## CHfSiZr(110) in P4/mmm, tetragonal, 10.0 Å film
r2SCAN meta-GGA results
DOS within ~0.2 eV of EF: 0.156 states/eV per atom

## AuCuPd₄(101) in P4/mmm, tetragonal, 10.7 Å film
r2SCAN+SOC results
DOS within ~0.2 eV of EF: 1.201 states/eV per atom

## CaTaGe in P4/nmm, (101) surface, 7.2 Å film
optPBE-vdW results
DOS within ~0.2 eV of EF: 0.855 states/eV per atom

## V₃W(110) in Fm3̄m, cubic, 8.5 Å film
LDA+SOC results
DOS within ~0.2 eV of EF: 1.207 states/eV per atom

## AgMg₄Y(001) in Pmma, orthorhombic, 15.3 Å film
DFT (PBEsol) results
DOS within ~0.2 eV of EF: 0.638 states/eV per atom

## IrPtSi in F-43m
OFR2 results
DOS within ~0.2 eV of EF: 0.300 states/eV per atom
mean carrier speed at the Fermi energy: 10.38 10⁵ m/s

## Pd2AuGa2 in P4/mbm, (100) surface, 10.7 Å film
DFT (PBEsol) results
remark: doubtful
DOS within ~0.2 eV of EF: 0.474 states/eV per atom

## Al₄Ir₂LaPd(101̄0) in R3̄m, rhombohedral, 4.9 Å film
BLYP results
remark: doubtful
DOS within ~0.2 eV of EF: 0.505 states/eV per atom

## Cr₄V₅Zn(101) in P4/mmm, tetragonal, 11.4 Å film
DFT-LDA results
DOS within ~0.2 eV of EF: 1.044 states/eV per atom

## Zr6CN2 in P-31m, (10-10) surface, 9.8 Å film
r2SCAN+SOC results
DOS within ~0.2 eV of EF: 0.893 states/eV per atom

## CrTa₃, (110) film, about 9 Å thick
HSE06 hybrid DFT results
DOS within ~0.2 eV of EF: 0.654 states/eV per atom

## Au₆Ba₂GaZn(112̄0) in R3̄m, rhombohedral, 10.3 Å film
N12 results
remark: doubtful
DOS within ~0.2 eV of EF: 0.417 states/eV per atom

## C54 Ge₂Ti(010), 6.4 Å film
DFT (PBEsol) results
DOS within ~0.2 eV of EF: 0.510 states/eV per atom

## fluorite-type H₂Np(111), 8.9 Å film
PBEsol+SOC results
remark: not the ground state; doubtful: differences from other cells or methods may come from unequal k-meshes, smearings or other settings
DOS within ~0.2 eV of EF: 1.426 states/eV per atom
maximum local spin moment: 3.474 Bohr magnetons
maximum absolute site-resolved orbital moment m_orb: 2.919 Bohr magnetons

## Mg5Rh4In in P4/mmm
HISS results
DOS within ~0.2 eV of EF: 0.298 states/eV per atom

## GeLa₂Ni₃ in P6̄m2, hexagonal
HISS results
DOS within ~0.2 eV of EF: 0.389 states/eV per atom

## Co₃Mo₂Si₄(010) in Imm2, orthorhombic, 5.8 Å film
DFT (PBEsol) results
DOS within ~0.2 eV of EF: 0.725 states/eV per atom

## Hf₅Rh₄Ti in P4/mmm, tetragonal
HSE06 hybrid DFT results
DOS within ~0.2 eV of EF: 0.602 states/eV per atom

## Fe₃Mn(100) in I4/mmm, tetragonal, 6.9 Å film
BEEF-vdW results
remark: doubtful
DOS within ~0.2 eV of EF: 1.406 states/eV per atom
electron spin polarization in an energy window around EF: -14.42 %
maximum local spin moment: 3.236 Bohr magnetons

## PuRu in Pm-3m, (110) surface, 9.4 Å film
DFT-LDA results
remark: doubtful
DOS within ~0.2 eV of EF: 2.928 states/eV per atom
electron spin polarization in an energy window around EF: 74.46 %
maximum local spin moment: 4.753 Bohr magnetons

## Ir₂PdY₄ in R3̄m, rhombohedral
rMS-RPBEl results
DOS within ~0.2 eV of EF: 0.491 states/eV per atom

## IrCoNi2Al4 in I4mm, (100) surface, 6.0 Å film
HSE06 hybrid DFT results
DOS within ~0.2 eV of EF: 0.429 states/eV per atom

## S₂V in Cmce, orthorhombic, sheet, 3 layers
rev-vdW-DF2 results
DOS within ~0.2 eV of EF: 0.547 states/eV per atom
electron spin polarization in an energy window around EF: -32.52 %
maximum local spin moment: 0.750 Bohr magnetons

## HfIr₃Sc₂(110) in P4/mmm, tetragonal, 6.6 Å film
DFT (PBEsol) results
remark: doubtful
DOS within ~0.2 eV of EF: 0.668 states/eV per atom